{"formula": "Mo–Ba pair (neutral atoms, isolated)", "case": "lowest-energy electronic solution found, head-on encounter, energy as E_CM", "xc": "scalar-relativistic LDA", "remark": "not checked against measurements", "distance of closest approach at 1000 eV [angstrom]": 0.711, "distance of closest approach at 3000 eV [angstrom]": 0.512}
{"formula": "Cr–Ru pair (neutral atoms, isolated)", "case": "lowest-energy electronic solution found, head-on encounter, energy as E_CM", "xc": "scalar-relativistic LDA", "remark": "not checked against measurements", "distance of closest approach at 1000 eV [angstrom]": 0.594, "distance of closest approach at 3000 eV [angstrom]": 0.4124}
{"formula": "F–Os pair (neutral atoms, isolated)", "case": "lowest-energy electronic solution found, head-on encounter, energy as E_CM", "xc": "scalar-relativistic Hartree-Fock", "remark": "not checked against measurements; lacks spin-orbit coupling, which matters here", "distance of closest approach at 1 eV [angstrom]": 1.519, "distance of closest approach at 3 eV [angstrom]": 1.453, "distance of closest approach at 10 eV [angstrom]": 1.320, "distance of closest approach at 30 eV [angstrom]": 1.138, "distance of closest approach at 100 eV [angstrom]": 0.902}
{"formula": "As–Ir pair (neutral atoms, isolated)", "case": "lowest-energy electronic solution found, head-on encounter, energy as E_CM", "xc": "scalar-relativistic r2SCAN", "remark": "not checked against measurements", "distance of closest approach at 1000 eV [angstrom]": 0.676, "distance of closest approach at 3000 eV [angstrom]": 0.501}
{"formula": "F–Sb pair (neutral atoms, isolated)", "case": "lowest-energy electronic solution found, head-on encounter, energy as E_CM", "xc": "scalar-relativistic MP2", "remark": "not checked against measurements", "distance of closest approach at 1000 eV [angstrom]": 0.4858, "distance of closest approach at 3000 eV [angstrom]": 0.3173}
{"formula": "Cl–Y pair (neutral atoms, isolated)", "case": "lowest-energy electronic solution found, head-on encounter, energy as E_CM", "xc": "scalar-relativistic LDA", "remark": "not checked against measurements", "distance of closest approach at 1000 eV [angstrom]": 0.537, "distance of closest approach at 3000 eV [angstrom]": 0.3648}
{"formula": "Sn–W pair (neutral atoms, isolated)", "case": "lowest-energy electronic solution found, head-on encounter, energy as E_CM", "xc": "scalar-relativistic PBE0", "remark": "not checked against measurements; lacks spin-orbit coupling, which matters here", "distance of closest approach at 1 eV [angstrom]": 2.065, "distance of closest approach at 3 eV [angstrom]": 1.958, "distance of closest approach at 10 eV [angstrom]": 1.766, "distance of closest approach at 30 eV [angstrom]": 1.533, "distance of closest approach at 100 eV [angstrom]": 1.245}
{"formula": "C–Te pair (neutral atoms, isolated)", "case": "lowest-energy electronic solution found, head-on encounter, energy as E_CM", "xc": "scalar-relativistic CCSD(T)", "remark": "not checked against measurements", "distance of closest approach at 1 eV [angstrom]": 1.468, "distance of closest approach at 3 eV [angstrom]": 1.422, "distance of closest approach at 10 eV [angstrom]": 1.311, "distance of closest approach at 30 eV [angstrom]": 1.141, "distance of closest approach at 100 eV [angstrom]": 0.885, "distance of closest approach at 300 eV [angstrom]": 0.650}
{"formula": "N–S pair (neutral atoms, isolated)", "case": "lowest-energy electronic solution found, head-on encounter, energy as E_CM", "xc": "scalar-relativistic LDA", "remark": "not checked against measurements", "distance of closest approach at 1000 eV [angstrom]": 0.3166, "distance of closest approach at 3000 eV [angstrom]": 0.1871}
{"formula": "Ar–Re pair (neutral atoms, isolated)", "case": "lowest-energy electronic solution found, head-on encounter, energy as E_CM", "xc": "scalar-relativistic CCSD(T)", "remark": "not checked against measurements; lacks spin-orbit coupling, which matters here", "distance of closest approach at 1 eV [angstrom]": 2.462, "distance of closest approach at 3 eV [angstrom]": 2.053, "distance of closest approach at 10 eV [angstrom]": 1.684, "distance of closest approach at 30 eV [angstrom]": 1.382, "distance of closest approach at 100 eV [angstrom]": 1.082}
{"formula": "Mg–Ca pair (neutral atoms, isolated)", "case": "lowest-energy electronic solution found, head-on encounter, energy as E_CM", "xc": "scalar-relativistic ωB97M-V", "remark": "not checked against measurements", "distance of closest approach at 1000 eV [angstrom]": 0.4178, "distance of closest approach at 3000 eV [angstrom]": 0.2556}
{"formula": "Be–Sn pair (neutral atoms, isolated)", "case": "lowest-energy electronic solution found, head-on encounter, energy as E_CM", "xc": "scalar-relativistic CCSD(T)", "remark": "not checked against measurements", "distance of closest approach at 1 eV [angstrom]": 1.809, "distance of closest approach at 3 eV [angstrom]": 1.654, "distance of closest approach at 10 eV [angstrom]": 1.397, "distance of closest approach at 30 eV [angstrom]": 1.094, "distance of closest approach at 100 eV [angstrom]": 0.805, "distance of closest approach at 300 eV [angstrom]": 0.583}